Ru(dmbd)(CO)3 adsorbed on Ru(10-15), dmbd: 2,3-dimethylbutadiene | optB88-vdW//rev-vdW-DF2 (remark: the same calculation in rev-vdW-DF2 missed its lab check on binding energies) | harmonic free energy of adsorption at 10 Pa (200 °C) -3.18 eV | harmonic free energy of adsorption at 10 Pa (300 °C) -2.86 eV | harmonic free energy of adsorption at 10 Pa (400 °C) -2.54 eV
amorphous Ga-Zn-O with Ga:Zn = 1:5, O atom (bonded to 4 Zn; 3.11 Å from the defect) at an O vacancy holding two H (charge +2; as one H on metal and a hydroxyl; the missing O was bonded to 4 Zn; nearest metals Zn at 1.9 Å, Zn at 2.0 Å, Zn at 2.4 Å, Zn at 2.7 Å and Zn at 3.5 Å) | r2SCAN (remark: not checked against measurements; a learned potential made the glass; without the cell's charged background, about 0.2 eV higher per unit of positive charge; with the core hole its sign may differ) | initial-state O 1s binding-energy shift (relative to its element's mean in the defect-free film) 0.29 eV | initial-state O 1s binding-energy shift (relative to the same atom without the defect) 0.37 eV
OH-terminated bixbyite In$_{2}$O$_{3}$(111) with a bridging OH density of 3.4 nm⁻², O atom (in C2H6InO3; bonded to C and O) of the adsorbed product of the step O-InMe2* + O3 → O-InMe(CH2-OOOH)* (earlier: InMe3 binds at O-H and loses Me as CH4), coverage 0.56 per nm² | r2SCAN on r2SCAN+rVV10 geometries (remark: the product may have lower forms) | Bader charge of O (ground state) -0.55 e
SiO$_{2}$/Si$_{3}$N$_{4}$ interface, Si dangling bond (backed by three N) with P in place of the Si (charge +1; spin moment 1 μB; 2.0 Å into the amorphous Si3N4 from the interface; nearest its centre are P at 0.0 Å, N at 1.6 Å and N at 1.6 Å) in a stack | PBEsol on HSE06 geometries (remark: atoms' shifts narrowly missed their lab check; one small model of the interface) | initial-state Si 2p binding-energy shift caused by the defect (one atom 3.2 Å from the defect's centre) 0.99 eV | initial-state O 1s binding-energy shift caused by the defect (one atom 3.2 Å from the defect's centre) 0.53 eV | initial-state N 1s binding-energy shift caused by the defect (mean over 2 atoms 3.4 Å from the defect's centre, the lower in value of 2 sorts there) 0.69 eV | initial-state N 1s binding-energy shift caused by the defect (one atom 3.4 Å from the defect's centre, the higher in value of 2 sorts there) 0.75 eV | initial-state O 1s binding-energy shift caused by the defect (one atom 3.4 Å from the defect's centre) 0.65 eV | initial-state N 1s binding-energy shift caused by the defect (one atom 3.5 Å from the defect's centre) 0.63 eV
amorphous Ga-Zn oxide (Ga:Zn = 2:1), O atom (bonded to 1 Ga and 2 Zn at 1.85 to 1.94 Å), defect-free, quenched sample 8 | HSE06 on r2SCAN geometries (remark: such values missed their lab check; a learned potential made the glass) | quadrupole coupling C_Q of ¹⁷O 5.06 MHz
2H-MoSe$_{2}$, Mo-site Fe ($\mathrm{Fe_{Mo}}$) | r2SCAN+rVV10 with HSE06 band edges (remark: less sure for a partly filled d or f shell; this method missed its lab check) | transition level above valence band (+1/0) 0.30 eV | transition level below conduction band (+1/0) 1.09 eV | transition level above valence band (0/-1) 0.83 eV | transition level below conduction band (0/-1) 0.56 eV
protolytic elimination of HCl from GeCl$_{2}$(NH$_{2}$)$_{2}$ + NH$_{3}$ to form GeCl(NH$_{2}$)$_{3}$ in the gas phase | PW6B95-D3(BJ)//ωB97X-D3(BJ) | reaction enthalpy at 298 K 58.9 kJ/mol
layer of (001)-oriented m-HfO$_{2}$ with an amorphous SiO$_{2}$ underlayer, Si atom (bonded to 3 O at 1.64 to 1.69 Å and 1 N at 1.67 Å; bonded to the added N; 0.6 Å into the amorphous SiO2 from the interface) at an O vacancy with added N (charge -1; 0.3 Å into the monoclinic HfO2 from the interface) in a stack | PBEsol ΔSCF on HSE06 geometries (remark: atoms' shifts narrowly missed their lab check; one small model of the interface; the frozen core made Si's shifts 12% too large in test molecules) | core-level Si 2p binding-energy shift (relative to the mean line inside the amorphous SiO2 without the defect) -1.64 eV | initial-state part of the Si 2p shift (relative to the mean line inside the amorphous SiO2 without the defect) -0.90 eV | final-state (screening) part of the Si 2p shift (relative to the mean line inside the amorphous SiO2 without the defect) -0.74 eV